DFT results

Mg2ZnAs2 [P3m1] was studied in hybrid DFT (HSE06), where its magnetic moment equals 0.00 μB per atom. Ta6Zn7 [R-3m] was studied in DFT (r2SCAN), where its magnetic moment equals 0.00 μB per atom. Within r²SCAN+rVV10, Ca2Ga3Ge [P3m1] is found to have a magnetic moment of 0.00 μB per atom. SnGe4Te4Se [R3m] was studied in vdW-DF-cx, where its magnetic moment equals 0.00 μB per atom. Within DFT (LDA), MgAg [Pm-3m] is found to have a magnetic moment of 0.00 μB per atom. AgCd2AlTe4 [I-42m] was studied in r²SCAN+rVV10, where its magnetic moment equals 0.00 μB per atom. Within r²SCAN+rVV10, aluminum sulfide [P-3m1] is found to have a magnetic moment of 0.00 μB per atom. Nb4N3 [P-31m] was studied in DFT (r2SCAN), where its magnetic moment equals 0.00 μB per atom. Within DFT-PBEsol, BaRuGa3 [Pm-3m] is found to have a magnetic moment of 0.00 μB per atom. 4H-strontium manganite [P63/mmc] was studied in r²SCAN+U, where its magnetic moment equals 0.00 μB per atom. SmYCo4 [F-43m] was studied in DFT (r2SCAN) (remark: 4f moments left out), where its magnetic moment equals 0.66 μB per atom. ScZr2Si2 [P4/mbm] was studied in DFT (r2SCAN) (remark: the magnetic order is undecided), where its magnetic moment equals 0.16 μB per atom. Within DFT (r2SCAN), Y2Ir3Si5 [Ibam] is found to have a magnetic moment of 0.00 μB per atom. Within DFT (r2SCAN), YCu2Sb2 [Cmcm] is found to have a magnetic moment of 0.00 μB per atom. YIr3 [R-3m] was studied in DFT (r2SCAN), where its magnetic moment equals 0.00 μB per atom. SrAs2S4 [P1] was studied in r²SCAN+rVV10, where its magnetic moment equals 0.00 μB per atom.